First-principles data

formula  case  theory  remark  D(E) averaged from about 0.2 eV below to about 0.2 eV above E_F [states/eV per atom]
HfSiTe  sheet  BLYP  doubtful  0.308